First-principles data

1. titanium aluminum antimonide (Ti10Al3Sb3) [P-62m]: r²SCAN unit-cell parameter a 7.867 angstrom, cell parameter along the c axis 5.302 angstrom
2. ZnTa2N4 [Fd-3m], P substituting for N, 1 in 32: r²SCAN unit-cell parameter a 8.789 angstrom, mean dopant-site bond length (CN = 4) 2.406 angstrom, ΔV/V (per-atom volumes) 2.095 %
3. hafnium zirconium titanium selenide (Hf2ZrTiSe8) [P2/m]: r²SCAN+D3(BJ) unit-cell parameter a 8.888 angstrom, lattice parameter b 3.714 angstrom, cell parameter along the c axis 8.918 angstrom
4. intermetallic SrRhBi [P21/m]: r²SCAN unit-cell parameter a 5.733 angstrom, lattice parameter b 4.589 angstrom, cell parameter along the c axis 7.125 angstrom, D_calc 7.339 g/cm3, average nearest-neighbor distance 2.794 angstrom, ∠(a, c) of the conventional cell 105.3 degrees
5. C15 RbBi2, In-on-Bi substitution, 1/16 substitution: r²SCAN unit-cell parameter a 9.604 angstrom, mean dopant-site bond length (CN = 6) 3.376 angstrom
6. tantalum aluminum carbide (Ta3AlC2) [P63/mmc], Ge-on-C substitution, 1/16 substitution: r²SCAN unit-cell parameter a 3.115 angstrom, cell parameter along the c axis 19.29 angstrom, mean dopant-site bond length (CN = 6) 2.401 angstrom, ΔV/V (per-atom volumes) 2.319 %
7. In7AlP4As4 [Pm], Si-on-As substitution (site 3 of 4), 25% Si-doped: r²SCAN unit-cell parameter a 7.287 angstrom, lattice parameter b 4.164 angstrom, cell parameter along the c axis 14.03 angstrom, mean dopant-site bond length (CN = 4) 2.589 angstrom, ΔV/V (per-atom volumes) -0.462 %
8. Sn4S3SeTe4 [P3m1]: r²SCAN+D3(BJ) unit-cell parameter a 3.907 angstrom, cell parameter along the c axis 25.26 angstrom